Computed values

r²SCAN predicts that AlIn3O6 (space group R3) has a me* of 0.24 m_e. PBEsol gives LiLu2TaO6 (space group P2_1/c) a me* of 1.25 m_e. HSE06 predicts that AgInGeO4 (space group I-4) has a me* of 0.33 m_e. WC predicts that CaZn5Te6 (space group P3m1) has a me* of 0.09 m_e. r²SCAN+SOC predicts that Pb4SSeTe2 (space group P3m1) has a me* of 0.29 m_e. r²SCAN predicts that Be2Zn3S2Te3 (space group R3m) has a me* of 0.24 m_e. r²SCAN gives Ba3BN3 (space group P4/mmm) a me* of 0.43 m_e. PBEsol predicts that BaAg2HfSe4 (space group I222) (remark: doubtful) has a me* of 0.60 m_e. r²SCAN gives RbKCaH4 (space group I4mm) a me* of 0.81 m_e. r²SCAN gives BaSrCdSb2 (space group Cm) a me* of 0.17 m_e. PBEsol gives LiCuZnSnS2Se2 (space group P1) a me* of 0.12 m_e. r²SCAN predicts that Na3Ag3As2 (space group R-3m) has a me* of 0.18 m_e. r²SCAN predicts that Cs2Rb2TlBr5 (space group C2) (remark: doubtful) has a me* of 0.71 m_e. LDA gives Be2CdPbSe4 (space group I-4) a me* of 0.35 m_e. PBEsol gives RbBeSb (space group P-6m2) a me* of 0.46 m_e. r²SCAN+D4 gives CuMg2AlS4 (space group I-4) a me* of 0.28 m_e.